DFT-r2SCAN predicts that TiVH3 (R3m) has a heat of formation of -0.36 eV/atom.
DFT-r2SCAN gives NaRh3Ga2 (P6/mmm) a heat of formation of -0.33 eV/atom.
DFT-PBEsol gives Cs7Ag3 (P-3m1) a heat of formation of 0.05 eV/atom.
DFT-r2SCAN predicts that MgAl2 (Fd-3m) has a heat of formation of -0.01 eV/atom.
DFT-r2SCAN gives Hf3C2N (I4/mmm) a heat of formation of -1.41 eV/atom.
r2SCAN+rVV10 gives TlBa2PbO6 (C2/m) a heat of formation of -1.77 eV/atom.
PBE0 gives Ca2Hf3O8 (C2/m) a heat of formation of -3.48 eV/atom.
r2SCAN+U gives Li2CrO3 (C2/m) a heat of formation of -2.22 eV/atom.
In the lab, SnTe3O8 (Ia-3) shows a formation enthalpy of -1642 kJ/mol (cubic, 298 K, transpiration and drop calorimetry). DFT-r2SCAN predicts that SnTe3O8 (Ia-3) has a heat of formation of -1.28 eV/atom.
r2SCAN+rVV10 predicts that Al4SnGeTe2 (I-42m) has a heat of formation of -0.18 eV/atom.
DFT-r2SCAN gives Ag2BeSnTe4 (I-4) a heat of formation of -0.24 eV/atom.
DFT-r2SCAN predicts that stibiocolumbite (NbSbO4) has a heat of formation of -2.31 eV/atom.
DFT-HSE06 gives YBi2O3Cl3 (P4/nmm) a heat of formation of -1.90 eV/atom.
DFT-PBEsol predicts that Ti4VMo3C8 (R-3m) has a heat of formation of -0.57 eV/atom.
DFT-r2SCAN gives Fe2Pt3 (Fdd2) a heat of formation of -0.24 eV/atom.
DFT-r2SCAN gives Ti4Ta2C5 (C2/m) a heat of formation of -0.96 eV/atom.